Simulation summary

crystal & space group & case & functional & result \\
\hline
CaIn$_6$Sn & P4/mmm, tetragonal & neutral vacancy on the indium sublattice (site 1 of 2), supercell of 32 atoms & DFT-HSE06 & density of states within about 0.4 eV of the Fermi energy 0.391 states/eV per atom \\
Cu$_3$SbTe$_4$ & I$\bar{4}$2m, tetragonal & zinc-on-copper substitution (site 2 of 2), on 1 of 12 sublattice sites & DFT-r2SCAN & energy of substitution -0.51 eV \\
TaSiC$_2$ & P$\bar{4}$m2, tetragonal & - & DFT (LDA) & density of states within about 0.4 eV of the Fermi energy 0.287 states/eV per atom \\
HfGe(0 0 1) slab & Cmcm, orthorhombic & film 9.6 angstroms in thickness & DFT-r2SCAN & E$_{vac}$ − E$_F$ 3.60 eV \\